Computed values

formula; case; method; remark; result
rearranged form of bare β-Si3N4(0001); one impact of a neutral 15 eV Ar atom, incident along the normal, aimed at a point 0.1 Å from the highest atom, which is N, on a line that passes 0.10 Å from N at the top and 1.47 Å from Si 0.6 Å below the top, slab at 0 K, depths below the host's highest atom, negative above it; r2SCAN molecular dynamics; one trajectory, not a mean; "slab kinetic energy at 111.8 fs 4.72 eV; slab kinetic energy at 125.8 fs 4.16 eV; slab kinetic energy at 139.8 fs 4.20 eV; slab kinetic energy at 153.8 fs 3.82 eV; slab kinetic energy at 195.8 fs 3.02 eV"
Si(100)-(2×1), with one Br on each dimer atom; one impact of a neutral 5 eV Cl atom, incident along the normal, aimed at a point 0.1 Å from the highest Si atom, on a line that passes 0.77 Å from Br 2.1 Å above the top and 0.10 Å from Si at the top, slab at 0 K, depths below the host's highest atom, negative above it; r2SCAN molecular dynamics; one trajectory, not a mean; "slab kinetic energy at 245.8 fs 0.97 eV; slab kinetic energy at 455.8 fs 1.35 eV"